Compound; Symmetry; Method; Result
O₃RaSi; Cmc2₁, No. 36; r2SCAN meta-GGA; magnetic moment 0.00 μB per atom
AlOBr; P21/c; r²SCAN+rVV10; "volumetric mass density 3.25 g/cm^3; decomposition energy ΔEd (compound minus competing phases) 45 meV atom⁻¹; cohesive energy of the solid 5.07 eV per atom"
AlN₄SbZn₂; Pmn2₁, No. 31; HSE06 hybrid DFT; calculated minimum direct energy gap 2.26 eV
Pt₂Ta; Cmcm, No. 63; r²SCAN+rVV10; "volumetric mass density 19.82 g/cm^3; decomposition energy ΔEd (compound minus competing phases) -67 meV atom⁻¹; cohesive energy of the solid 7.68 eV per atom; electronic DOS g(EF) 0.34 per eV per atom"
BiF₂KO; P4/nmm, No. 129; HSE06 hybrid DFT; calculated band gap 5.04 eV
Lu₂Po₄Sr; P2/m, No. 10; r²SCAN+rVV10, averaged at 300 K; average hole effective mass 0.35 m0
AsNaSn; Pca2₁, No. 29; r2SCAN meta-GGA; formation energy from the elements -0.33 eV per atom
Y2RhIn8; P4/mmm; r2SCAN meta-GGA; formation energy from the elements -0.54 eV per atom